Calculated properties

At the r2SCAN level, ordered Sn0.125Si0.375Ge0.5 (No. 160) shows a lowest Γ-point phonon frequency excluding acoustic modes (imaginary reported as negative) of 49.77 cm^-1, a κl,avg (300 K) of 35.32 W/(m·K), a lattice contribution to the thermal conductivity normal to the c axis at 300 K of 43.66 W/(m·K) and a Tr(κL)/3 at 300 K with zero isotopic mass variance of 43.67 W/(m·K).